Computed values

TbSb3S6 (space group P21/m)
functional: r²SCAN+rVV10
electron density of states mass: 1.1 m_e
effective density of conduction states at 300 K: 2.9e+19 per cm³
distance to the next conduction band: 0.40 eV
hole mass: 1.1 m_e
hole density of states mass: 1.6 m_e
effective density of valence states at 300 K: 5.2e+19 per cm³

Na4ZnU3N8 (space group R-3m)
functional: DFT-r2SCAN
electron density of states mass: 3.3 m_e
effective density of conduction states at 300 K: 1.5e+20 per cm³
distance to the next conduction band: 0.25 eV
hole mass: 1.7 m_e
hole density of states mass: 4.3 m_e
effective density of valence states at 300 K: 2.2e+20 per cm³

BaCa2P2 (space group P-3m1)
functional: r²SCAN+rVV10
electron density of states mass: 1.4 m_e
effective density of conduction states at 300 K: 4.1e+19 per cm³
distance to the next conduction band: 1.40 eV
hole mass: 2.0 m_e
hole density of states mass: 7.2 m_e
effective density of valence states at 300 K: 4.8e+20 per cm³

RbCoZrS3 (space group P21/m)
functional: DFT-r2SCAN
electron density of states mass: 1.0 m_e
effective density of conduction states at 300 K: 2.5e+19 per cm³
distance to the next conduction band of its spin: 0.24 eV
hole mass: 5.8 m_e
hole density of states mass: 10 m_e
effective density of valence states at 300 K: 8e+20 per cm³

BaUON2 (space group P4/mmm)
functional: DFT-r2SCAN
electron density of states mass: 15 m_e
effective density of conduction states at 300 K: 1.5e+21 per cm³
distance to the next conduction band: 0.15 eV
hole mass: 0.37 m_e
hole density of states mass: 0.96 m_e
effective density of valence states at 300 K: 2.3e+19 per cm³

TlBe2WF8 (space group R-3)
functional: r²SCAN+U
electron density of states mass: 0.42 m_e
effective density of conduction states at 300 K: 6.8e+18 per cm³
distance to the next conduction band of its spin: 2.02 eV
distance to the conduction bottom of the other spin: 0.25 eV
hole mass: 12 m_e
hole density of states mass: 5.4 m_e

Ba3InRu2O9 (space group P63/mmc)
functional: DFT-r2SCAN
electron density of states mass: 18 m_e
effective density of conduction states at 300 K: 1.9e+21 per cm³
distance to the next conduction band of its spin: 0.00 eV
hole mass: 4.5 m_e
hole density of states mass: 5.0 m_e
effective density of valence states at 300 K: 2.8e+20 per cm³

PbCoF4 (space group I41/a)
functional: r²SCAN+U
electron density of states mass: 5.8 m_e
effective density of conduction states at 300 K: 3.5e+20 per cm³
distance to the next conduction band of its spin: 0.20 eV
hole mass: 3.2 m_e
hole density of states mass: 3.5 m_e
effective density of valence states at 300 K: 1.6e+20 per cm³

K2LiMnBr5 (space group Cmc21)
functional: r²SCAN+U+rVV10
electron density of states mass: 4.5 m_e
effective density of conduction states at 300 K: 2.4e+20 per cm³
distance to the next conduction band of its spin: 0.00 eV
hole mass: 4.2 m_e
hole density of states mass: 5.7 m_e
effective density of valence states at 300 K: 3.4e+20 per cm³

MgP3O9 (space group Cc)
functional: DFT-r2SCAN
electron density of states mass: 8.1 m_e
effective density of conduction states at 300 K: 5.8e+20 per cm³
distance to the next conduction band of its spin: 0.00 eV
hole mass: 27 m_e
hole density of states mass: 13 m_e
effective density of valence states at 300 K: 1.2e+21 per cm³

Ac2NI2Cl (space group Ibam)
functional: r²SCAN+rVV10
electron density of states mass: 0.52 m_e
effective density of conduction states at 300 K: 9.4e+18 per cm³
distance to the next conduction band: 0.58 eV
hole mass: 1.4 m_e
hole density of states mass: 1.9 m_e
effective density of valence states at 300 K: 6.8e+19 per cm³

CaMn3(CO3)4 (space group R32)
functional: r²SCAN+U
electron density of states mass: 2.5 m_e
effective density of conduction states at 300 K: 9.7e+19 per cm³
distance to the next conduction band of its spin: 0.06 eV
hole mass: 8.0 m_e
hole density of states mass: 9.1 m_e
effective density of valence states at 300 K: 6.9e+20 per cm³

Na3Ag3CuF8 (space group C2/m)
functional: DFT-r2SCAN
electron density of states mass: 8.1 m_e
effective density of conduction states at 300 K: 5.7e+20 per cm³
distance to the next conduction band of its spin: 0.81 eV
distance to the conduction bottom of the other spin: 0.47 eV
hole mass: 20 m_e
hole density of states mass: 8.9 m_e

Ca4P6O19 (space group P-1)
functional: DFT-r2SCAN
electron density of states mass: 0.53 m_e
effective density of conduction states at 300 K: 9.6e+18 per cm³
distance to the next conduction band: 0.89 eV
hole mass: 43 m_e
hole density of states mass: 16 m_e
effective density of valence states at 300 K: 1.6e+21 per cm³

C13H15FO2 (space group P-1)
functional: r²SCAN+rVV10
electron density of states mass: 7.4 m_e
effective density of conduction states at 300 K: 5.1e+20 per cm³
distance to the next conduction band: 0.04 eV
hole mass: 24 m_e
hole density of states mass: 19 m_e
effective density of valence states at 300 K: 2e+21 per cm³

TlBiSe2 (thallium bismuth selenide) (space group R-3m)
functional: r²SCAN+rVV10
electron density of states mass: 0.13 m_e
effective density of conduction states at 300 K: 1.2e+18 per cm³
distance to the next conduction band: 1.28 eV
hole mass: 0.18 m_e
hole density of states mass: 0.16 m_e
effective density of valence states at 300 K: 1.6e+18 per cm³

Mg7SCl12 (space group R-3)
functional: DFT-r2SCAN
electron density of states mass: 0.38 m_e
effective density of conduction states at 300 K: 6e+18 per cm³
distance to the next conduction band: 0.96 eV
hole mass: 3.3 m_e
hole density of states mass: 9.2 m_e
effective density of valence states at 300 K: 7e+20 per cm³

Hg2PaBr4 (space group C2/m)
functional: r²SCAN+rVV10
electron density of states mass: 10 m_e
effective density of conduction states at 300 K: 8.5e+20 per cm³
distance to the next conduction band of its spin: 0.10 eV
hole mass: 1.5 m_e
hole density of states mass: 1.8 m_e
effective density of valence states at 300 K: 5.8e+19 per cm³

CaPr2B10O19 (space group C2)
functional: DFT-r2SCAN
electron density of states mass: 14 m_e
effective density of conduction states at 300 K: 1.3e+21 per cm³
distance to the next conduction band: 0.01 eV
hole mass: 15 m_e
hole density of states mass: 12 m_e
effective density of valence states at 300 K: 1e+21 per cm³

RbNaCo2Cl8 (space group P1)
functional: r²SCAN+U+rVV10
electron density of states mass: 21 m_e
effective density of conduction states at 300 K: 2.4e+21 per cm³
distance to the next conduction band of its spin: 0.00 eV
hole mass: 14 m_e
hole density of states mass: 12 m_e
effective density of valence states at 300 K: 1.1e+21 per cm³

BaYAgTe3 (space group Cmcm)
functional: r²SCAN+rVV10
electron density of states mass: 0.68 m_e
effective density of conduction states at 300 K: 1.4e+19 per cm³
distance to the next conduction band: 0.22 eV
hole mass: 0.45 m_e
hole density of states mass: 0.50 m_e
effective density of valence states at 300 K: 9e+18 per cm³

CsC2N5 (space group C2/c)
functional: DFT-r2SCAN
electron density of states mass: 6.6 m_e
effective density of conduction states at 300 K: 4.3e+20 per cm³
distance to the next conduction band: 0.17 eV
hole mass: 7.8 m_e
hole density of states mass: 9.4 m_e
effective density of valence states at 300 K: 7.3e+20 per cm³

Li2VO2F (lithium vanadium oxyfluoride) (space group C2/m)
functional: r²SCAN+U
electron density of states mass: 4.9 m_e
effective density of conduction states at 300 K: 2.7e+20 per cm³
distance to the next conduction band of its spin: 0.98 eV
hole mass: 3.4 m_e
hole density of states mass: 6.5 m_e
effective density of valence states at 300 K: 4.2e+20 per cm³

CeMgTcN3 (space group P21/m)
functional: DFT-r2SCAN
electron density of states mass: 2.8 m_e
effective density of conduction states at 300 K: 1.1e+20 per cm³
distance to the next conduction band: 0.05 eV
hole mass: 2.2 m_e
hole density of states mass: 8.4 m_e
effective density of valence states at 300 K: 6.1e+20 per cm³

Na5V3F14 (space group Cccm)
functional: r²SCAN+U
electron density of states mass: 23 m_e
effective density of conduction states at 300 K: 2.8e+21 per cm³
distance to the next conduction band of its spin: 0.00 eV
hole density of states mass: 24 m_e
effective density of valence states at 300 K: 3e+21 per cm³
distance to the next valence band of its spin: 0.00 eV

C11H6F5NO2 (space group P-1)
functional: r²SCAN+rVV10
electron density of states mass: 3.7 m_e
effective density of conduction states at 300 K: 1.8e+20 per cm³
distance to the next conduction band: 0.23 eV
hole mass: 6.0 m_e
hole density of states mass: 6.4 m_e
effective density of valence states at 300 K: 4.1e+20 per cm³

Rb2NaAsCl6 (space group I4/m)
functional: r²SCAN+rVV10
electron density of states mass: 1.9 m_e
effective density of conduction states at 300 K: 6.6e+19 per cm³
distance to the next conduction band: 0.64 eV
hole mass: 3.1 m_e
hole density of states mass: 5.8 m_e
effective density of valence states at 300 K: 3.5e+20 per cm³

Mn3O2F4 (space group P-1)
functional: r²SCAN+U
electron density of states mass: 0.85 m_e
effective density of conduction states at 300 K: 2e+19 per cm³
distance to the next conduction band of its spin: 0.39 eV
distance to the conduction bottom of the other spin: 2.54 eV
hole mass: 3.0 m_e
hole density of states mass: 4.2 m_e

BiTeAt (space group P3m1)
functional: r²SCAN+rVV10
electron density of states mass: 0.32 m_e
effective density of conduction states at 300 K: 4.6e+18 per cm³
distance to the next conduction band: 0.57 eV
hole mass: 0.63 m_e
hole density of states mass: 2.5 m_e
effective density of valence states at 300 K: 9.9e+19 per cm³

Ba2ScRuO6 (space group Fm-3m)
functional: DFT-r2SCAN
electron density of states mass: 1.4 m_e
effective density of conduction states at 300 K: 4.4e+19 per cm³
distance to the next conduction band of its spin: 0.58 eV
hole mass: 2.6 m_e
hole density of states mass: 3.3 m_e
effective density of valence states at 300 K: 1.5e+20 per cm³

Cr2Ti5O13 (space group P-1)
functional: r²SCAN+U
electron density of states mass: 3.6 m_e
effective density of conduction states at 300 K: 1.7e+20 per cm³
distance to the next conduction band of its spin: 0.00 eV
hole mass: 27 m_e
hole density of states mass: 11 m_e
effective density of valence states at 300 K: 8.8e+20 per cm³

Rb2AgCuCl4 (space group Fddd)
functional: r²SCAN+rVV10
electron density of states mass: 0.44 m_e
effective density of conduction states at 300 K: 7.3e+18 per cm³
distance to the next conduction band: 0.85 eV
hole mass: 29 m_e
hole density of states mass: 20 m_e
effective density of valence states at 300 K: 2.3e+21 per cm³